- isolated Bi atom adsorbed at the B-type ledge of Pd(111) (triangular microfacet geometry): transition-state theory on PBEsol (remark: the same calculation in r2SCAN+rVV10 missed its lab check on barriers; the program warned about an electronic state; the prefactor is assumed, and may be tenfold off) step-down rate per path via exchange with a step-edge atom at 25 °C 7.9e+08 s⁻¹, step-down rate per path via exchange with a step-edge atom at 100 °C 3.6e+09 s⁻¹, step-down rate per path via exchange with a step-edge atom at 250 °C 2e+10 s⁻¹, step-down rate per path via exchange with a step-edge atom at 400 °C 5.3e+10 s⁻¹